Formula; Space group; Theory; Cell volume per atom [Å³ per atom]
KAgH2O2; Pm; MACE-MPA-0 (machine-learned potential); 15